Computed values

At the r2SCAN level, RuNiCu in Imm2 (at 2.5 GPa) shows a density of states within about 0.2 eV of the Fermi level of 1.369 states/eV per atom and a mean Fermi velocity of 2.153 10⁵ m/s.
According to MACE-MPA-0 (machine-learned potential), PdNi3Co4 in P2/m, No. 10 has a volume of 11.6 Å³/atom.